First-principles data

HSE06+D3 run on tetragonal InLiS4Zn2 (I-42m, #121) finished: ΔH_f = -1.0 eV per atom
DFT-r2SCAN run on tetragonal PdV (P4/mmm, #123) finished: ΔH_f = -0.2 eV per atom
r2SCAN+rVV10 run on rhombohedral P3TlZn4 (R-3m, #166) finished: ΔH_f = -0.2 eV per atom
r2SCAN+rVV10 run on tetragonal Bi5ISr8 (I-4, #82) finished: ΔH_f = -1.3 eV per atom
DFT-r2SCAN run on tetragonal GaNaSe4Zn2 (I-42m, #121) finished: ΔH_f = -0.9 eV per atom
DFT-r2SCAN run on monoclinic O5RaTi2 (C2, #5) finished: ΔH_f = -3.3 eV per atom
DFT-HSE06 run on orthorhombic Ge2LiN3 (Cmc21, #36) finished: ΔH_f = -0.4 eV per atom
r2SCAN+rVV10 run on orthorhombic GaPSc2 (Cmcm, #63) finished: ΔH_f = -1.2 eV per atom
DFT-r2SCAN run on hexagonal Al3C3Ti (P63/mmc, #194) finished: ΔH_f = -0.4 eV per atom
DFT-r2SCAN run on orthorhombic ordered Cu3Sn0.5Ge0.5 (Pmm2, #25) finished: ΔH_f = 0.0 eV per atom
r2SCAN+rVV10 run on rhombohedral S4Sb2Sr3Te2 (R-3m, #166) finished: ΔH_f = -1.4 eV per atom
DFT-r2SCAN run on pyrophanite (manganese titanate) finished: ΔH_f = -2.8 eV per atom; vs observed: formation enthalpy -1358.6 kJ/mol (pyrophanite, 298.15 K)
DFT-r2SCAN run on rhombohedral MgN5Zr4 (R-3m, #166) finished: ΔH_f = -1.8 eV per atom
r2SCAN+U run on triclinic CoHLiO5P (P-1, #2) finished: ΔH_f = -2.0 eV per atom
DFT-r2SCAN run on LaPS (Pnma) finished: ΔH_f = -1.9 eV per atom
r2SCAN+D4 run on joséite-A (Bi4S2Te) finished: ΔH_f = -0.2 eV per atom